{"formula": "Zn5S4Te", "sg": "I-4m2", "case": "-3% biaxial strain in the (001) plane", "xc": "SevenNet-l3i5 (machine-learned potential)", "V/N [Å³/atom]": 21.4}
{"formula": "ordered MoS0.5SeTe0.5", "sg": "#156", "case": "uniaxial [0001] strain of -2.25%, laterally clamped", "xc": "PBE+D3(BJ)", "⟨d_NN⟩ [angstrom]": 2.516, "d_min(S–first shell) [angstrom]": 2.422, "maximum first-shell S–neighbour separation r_max [angstrom]": 2.422}
{"formula": "NiPtCo2Fe2", "sg": "#38", "xc": "MACE-MPA-0 (machine-learned potential)", "remark": "without LO-TO splitting", "highest phonon wavenumber at q = 0 (without LO–TO splitting) [1/cm]": 264}
{"formula": "NbZr2Hf2C3N2", "sg": "#44", "case": "-4.5% biaxial strain parallel to (100)", "xc": "r2SCAN", "maximum first-shell N–neighbour separation r_max [angstrom]": 2.319, "strain perpendicular to the (100) plane [%]": 2.733}